Ta impurity in Al at T = 600 K by r2SCAN -> volume added per dissolved atom 1.89 Å³